Task: estimate the strained cells' levels (r²SCAN, without spin-orbit coupling) result for MgBe2Se3 (space group Cmc2_1, No. 36) (temperature: 900, bands: hse06, carriers: electrons, doping: 19).
Answer: deformation potential constant E1 for electrons 1.7 eV

Task: estimate the Boltzmann equation in r²SCAN+U, with Fe's mass set to 300 result for MgFeCrO4 (space group Imma, No. 74) (temperature: 300, mass of: Fe, mass: 300.0) (remark: without scattering by spins).
Answer: orientation-averaged phonon thermal conductivity at room temperature from the Boltzmann transport equation using r²SCAN+U and a modified mass for one element 20.75 W/m-K, lattice thermal conductivity along the most conductive direction at room temperature from the Boltzmann transport equation (r2SCAN+U, atomic mass of one element changed) 21.75 W/m-K, smallest principal value of the lattice thermal conductivity tensor at room temperature from the Boltzmann transport equation with r²SCAN+U and a modified mass for one element 19.14 W/m-K, ratio of highest to lowest directional lattice thermal conductivity at room temperature from the Boltzmann transport equation with r2SCAN+U and a modified atomic mass for one element 1.14, average κL without isotope scattering at room temperature (r2SCAN+U BTE, one element's mass changed) 21.12 W/m-K and a-axis lattice thermal conductivity at room temperature (BTE, r2SCAN+U, atomic mass of one element modified) 21.75 W/m-K

Task: estimate the DFT-r2SCAN result for Sc4ZnAl3 (space group Im-3m).
Answer: volume per atom 19.1 Å³/atom

Task: estimate the Boltzmann equation in r²SCAN, with K's mass set to 4 result for K2Zn3SiAs4 (space group C222, No. 21) (temperature: 300, grain: 50, mass of: K, mass: 4.0).
Answer: r2SCAN Boltzmann-transport lattice thermal conductivity κ_lat at room temperature, averaged over x, y and z, with the mass of one element artificially changed 2.16 W/m-K, lattice thermal conductivity along the most conductive direction at room temperature (BTE, r2SCAN, atomic mass of one element changed) 2.74 W/m-K, lattice thermal conductivity along the least conductive direction at room temperature (BTE, r2SCAN, one element's atomic mass modified) 1.02 W/m-K, ratio of maximum to minimum directional lattice thermal conductivity at room temperature from the Boltzmann transport equation with r2SCAN and an altered atomic mass for one element 2.69, r2SCAN BTE isotope-pure κph at room temperature, averaged over directions, with one element assigned a different mass 2.16 W/m-K and average phonon linewidth-to-frequency ratio at room temperature from the r2SCAN Boltzmann transport equation with the mass of one element modified 4.46 %